First-principles data

Formula, Space group, System, experimental value, Method, Remark, Result
SiGe, Cm, "Bi substituting for Ge (site 4 of 5), 10% Bi", -, PBEsol, -, length of lattice vector a 13.12 angstrom; unit-cell edge length b 3.983 angstrom; length of lattice vector c 9.679 angstrom; average bond length at the dopant site (4 nearest neighbors) 2.703 angstrom; volume change per atom 3.425 %
Sb2Se2S, -, nanosheet, -, MACE-MPA-0 (machine-learned potential), doubtful: the cell and its end members may not have kept one structure, ΔE_mix vs. isostructural 2D Sb2S3 and 2D Sb2Se3 2.909 meV atom⁻¹
A15 trivanadium silicide, -, "molybdenum dopant on a vanadium site, 1/24 substitution", -, PBEsol, -, energy of substitution -0.06 eV
lanthanum diiodide, No. 139, "nanosheet, thickness 1 layer", "bulk LaI2 (I4/mmm): band gap = 0 eV (metallic, no gap)", revPBE, -, calculated energy gap 0.00 eV